DFT results

At the HSE06 level, Ti substituting for Ge (TiGe) in GeSi$_{3}$ in P$\bar{4}$m2 (alloy with ordered site occupancies) shows a Ti displacement from the ideal lattice site, charge state 0 of 0.07 Å, a d$_{NN}$(Ti–Si) at q = -1 of 2.50 Å and a Ti displacement from the ideal lattice site, charge state -1 of 0.04 Å.